Simulation summary

[r2SCAN with half a core hole] amorphous InGaZnO4 of low density (5.53 g/cm³), O atom (neighbours In at 2.08 Å (which has 4 O), In at 2.18 Å (5 O), In at 2.28 Å (6 O), In at 2.33 Å (5 O); 2.65 Å from the defect) at an O vacancy (charge +2; the missing O was bonded to 3 In and 1 Ga; nearest metals In at 1.7 Å, Ga at 2.5 Å, In at 2.5 Å, In at 2.6 Å and Zn at 3.0 Å), 1 eV broadening, energy scale calibrated to ZnO's measured peak (remark: such values missed their lab check; a learned potential made the glass; includes a lasting rearrangement of the glass): O K-edge absorption onset at a cross section of 0.25 Mb = 531.32 eV, O K-edge absorption centroid position in the 528–548 eV window = 538.15 eV, X-ray absorption peak energy E_p (O K edge, 1st of 4 peaks) = 532.8 eV, E_peak (O K-edge XAS, 2nd of 4 peaks) = 535.1 eV, O K-edge photoabsorption peak location (no. 3 of 4) = 537.4 eV, O K-edge XANES peak energy (peak 4 of 4) = 546.7 eV
[r2SCAN with half a core hole] non-crystalline In–Ga–Zn oxide with [In]:[Ga]:[Zn] = 3:1:1, O atom (neighbours In at 2.13 Å (which has 6 O), Ga at 2.13 Å (5 O), In at 2.16 Å (6 O), In at 2.17 Å (6 O)), defect-free, quenched sample 1, 1 eV broadening, energy scale calibrated to ZnO's measured peak (remark: such values missed their lab check; a learned potential made the glass): O K-edge absorption onset at a cross section of 0.25 Mb = 531.55 eV, O K-edge absorption centroid position in the 528–548 eV window = 538.55 eV, X-ray absorption peak energy E_p (O K edge, 1st of 3 peaks) = 534.1 eV, E_peak (O K-edge XAS, 2nd of 3 peaks) = 538.5 eV, O K-edge photoabsorption peak location (no. 3 of 3) = 540.3 eV